We ran DFT-PBEsol on WGeO4 [Pnna] (+2% biaxial strain in the (001) plane) and found that its E_strained − E_unstrained is 5.308 meV atom⁻¹ and its mean in-plane stress σ_∥ (positive = tensile) is 3.369 GPa.
We ran PET-OMat-S (machine-learned potential) on cubic Cu4Al [P2_13] ((001) biaxial strain, ε = +2%) and found that its E_strained − E_unstrained is 4.272 meV atom⁻¹ and its mean in-plane stress σ_∥ (positive = tensile) is 2.701 GPa.
When tetragonal Pd3Ag2 [P4/mmm] ((001) biaxial strain, ε = +1%) is calculated with EAM (force field), the E_strained − E_unstrained is 1.089 meV atom⁻¹ and the mean in-plane stress σ_∥ (positive = tensile) is 1.079 GPa.
We ran PET-OMat-S (machine-learned potential) on Mn3Co2Pt3Ni4 [P2/m] (+1.12% shear strain between [100] and [010]) and found that its E_strained − E_unstrained is 0.519 meV atom⁻¹ and its tangential stress is 1.155 GPa.